Calculated properties

At the a tunnelling model on r²SCAN (our DFT code, unrelaxed) level, the selenium dopant replacing silicon at site 1 of atomic plane 2 (coordinated by 4 Si) at the interface between silicon and amorphous Ti0.50Si0.50, sample 20 shows a log10 of the contact resistivity in Ω cm² of -9.51. At the a tunnelling model on r²SCAN (our DFT code, unrelaxed) level, the boron dopant replacing silicon at site 2 of atomic plane 3 (coordinated by 4 Si) at the interface between silicon and amorphous Ti0.50Si0.50, sample 10 shows a log10 of the contact resistivity in Ω cm² of -9.21. At the a tunnelling model on r²SCAN (VASP, relaxed) level, Sb for Si in the film (site 13, with 6 Ti and 1 Si as neighbours) at a contact of amorphous Ti0.50Si0.50 on Si, sample 8 shows a log10 of the contact resistivity in Ω cm² of -9.19. According to a tunnelling model on HSE06 + SOC, substitutional Ga at Ge site 15, coordinated by 6 Ti, 1 Ge and 1 Si, on the film side of the a-Ti0.50(Si,Ge)0.50/Si0.5Ge0.5 interface (wide sample 3) has a log10 of the contact resistivity in Ω cm² of -8.82.